First-principles data

Q: What does GLLB-SC give for SnBr$_{4}$ (P2$_{1}$/c) (at 4 gigapascals)?
A: The m$_{e}$* is 0.54 m_0.